Simulation summary

Within r²SCAN+rVV10, the reaction Zr-O + H2O → Zr-OH + H-O of one molecule with one Zr-O bond in amorphous Zr2Al2O7 (at one 2.06 Å bond picked as typical, with the attacked Zr bonded to 8 O, and the leaving O to 3 Zr at angles of 111° and 121° to the bond, in the product) (remark: a learned potential made the glass; other bonds change too; the attacked bond doesn't fully break) is found to have a d(Zr–O) between the attacked and leaving atoms of 2.12 Å, a separation between the Zr under attack and the incoming molecule's O of 2.16 Å, an internuclear distance r from the transferred H to the O of the attacking molecule of 3.35 Å and a d(O_leaving–H_transferred) of 0.98 Å.